* Nd2IrCu (P21/m), (001) surface: RPA, on RPBE's structures adsorption energy ΔE<sub>ads</sub> of H at the random-phase approximation (RPA) level -0.51 eV